Computed values

K2PbGeBr6 (space group R3) | PET-MAD-S 1.6 (machine-learned potential) (remark: without LO-TO splitting) | top optical phonon 161 cm-1